Calculated properties

compound & method & remark & result \\
\hline
gas-phase reaction As(OiPr)3 + NH3 → As(NH2)(OiPr)2 + iPrOH & ωB97M-V//PBE0-D3(BJ) & not checked against measurements & ΔH_298K for the reaction 31.8 kJ mol⁻¹; Gibbs free energy of reaction at 298 K and 1 bar 21 kJ mol⁻¹; Gibbs free energy of reaction at 500 K and 1 bar 11 kJ mol⁻¹; Gibbs free energy of reaction at 700 K and 1 bar 0.0 kJ mol⁻¹ \\
the gas-phase ligand exchange MoO2Br2 + Al(N(CH3)2)3 → MoO2(N(CH3)2)Br + Al(N(CH3)2)2Br & ωB97M-V//ωB97X-D3(BJ) & not checked against measurements & 298 K reaction enthalpy -68.9 kJ mol⁻¹; molar Gibbs energy change on reaction at 100 °C and a pressure of 1 bar -76.3 kJ mol⁻¹; molar Gibbs energy change on reaction at 200 °C and a pressure of 1 bar -78.2 kJ mol⁻¹; molar Gibbs energy change on reaction at 300 °C and a pressure of 1 bar -80.0 kJ mol⁻¹; molar Gibbs energy change on reaction at 400 °C and a pressure of 1 bar -81.8 kJ mol⁻¹ \\
the gas-phase reaction ZnEt2 + HF → ZnEtF + C2H6 & ωB97M(2)//PBE0-D3(BJ) & not checked against measurements & ΔH_298K for the reaction -115.7 kJ mol⁻¹ \\
the gas-phase reaction GeMe3(NHiPr) → GeHMe3 + HN=CMe2 & CCSD(T)//PBE0-D3(BJ) & not checked against measurements & ΔH_298K for the reaction 89.2 kJ mol⁻¹ \\